Calculated properties

Formula & Space group & Theory & Remark & Debye temperature derived from elastic moduli [K] \\
\hline
RbKLiP & P6$_3$mc, hexagonal & HISS & doubtful: it relaxed to a cell whose proportions differ from the given one's by over 8% & 184.2 \\